Computed values

Crystal & Symmetry & Method & Result \\
\hline
La2HfO5 & Pnma & r2SCAN meta-GGA & Vzz at the Hf nucleus 15.5 ×10²¹ V/m²; asymmetry parameter of the electric field gradient at Hf 0.50; magnitude of CQ(Hf) 1262 MHz; highest Hf NQR frequency 263 MHz \\
Rb2PbGe2S6 & C2/c & r2SCAN+rVV10 & Vzz at the Rb nucleus -2.90 ×10²¹ V/m²; asymmetry parameter of the electric field gradient at Rb 0.31; magnitude of CQ(Rb) 9.35 MHz; highest Rb NQR frequency 4.75 MHz; Vzz at the Pb nucleus 8.74 ×10²¹ V/m²; asymmetry parameter of the electric field gradient at Pb 0.43 \\
Cr3NbS8 & R-3m & r2SCAN meta-GGA & Vzz at the Cr nucleus 3.31 ×10²¹ V/m²; asymmetry parameter of the electric field gradient at Cr 0.34; magnitude of CQ(Cr) 12.0 MHz; highest Cr NQR frequency 6.12 MHz; Vzz at the Nb nucleus 4.54 ×10²¹ V/m²; asymmetry parameter of the electric field gradient at Nb 0.00 \\
Y6CTe3S2 & C2/m & r2SCAN meta-GGA & Vzz at the C nucleus 0.08 ×10²¹ V/m²; asymmetry parameter of the electric field gradient at C 0.08; Vzz at the S nucleus -1.26 ×10²¹ V/m²; asymmetry parameter of the electric field gradient at S 0.11; magnitude of CQ(S) 2.12 MHz; highest S NQR frequency 1.06 MHz \\
Sc3CrC4 & Immm & r2SCAN meta-GGA & Vzz at the Cr nucleus 4.67 ×10²¹ V/m²; asymmetry parameter of the electric field gradient at Cr 0.34; magnitude of CQ(Cr) 16.9 MHz; highest Cr NQR frequency 8.63 MHz; Vzz at the C nucleus 1.59 ×10²¹ V/m²; asymmetry parameter of the electric field gradient at C 0.27 \\
MnPdCu4 & C2/m & r2SCAN meta-GGA & Vzz at the Mn nucleus -1.26 ×10²¹ V/m²; asymmetry parameter of the electric field gradient at Mn 0.24; magnitude of CQ(Mn) 10.1 MHz; highest Mn NQR frequency 2.98 MHz; Vzz at the Pd nucleus 3.81 ×10²¹ V/m²; asymmetry parameter of the electric field gradient at Pd 0.62 \\
C6H7Br2N & P2_1/c & r2SCAN+rVV10 & Vzz at the N nucleus 1.97 ×10²¹ V/m²; asymmetry parameter of the electric field gradient at N 0.49; magnitude of CQ(N) 0.975 MHz; highest N NQR frequency 0.850 MHz \\
strontium fluorovanadate & P6_3/m & r2SCAN meta-GGA & Vzz at the V nucleus -2.13 ×10²¹ V/m²; asymmetry parameter of the electric field gradient at V 0.37; magnitude of CQ(V) 2.67 MHz; highest V NQR frequency 0.565 MHz; Vzz at the F nucleus -1.05 ×10²¹ V/m²; asymmetry parameter of the electric field gradient at F 0.00 \\